compound  symmetry  case  method  remark  result
Cu2HfSc3  P4/mmm  (110) face, 9.0 Å slab  PET-OMat-S (machine-learned potential)  -  surface energy 1.15 J/m²
InMnTi2  P4/mmm  substitutional mercury on the indium site, 1 out of 8  HSE06  doubtful: it includes the strain energy of another functional's geometry  substitution energy 0.16 eV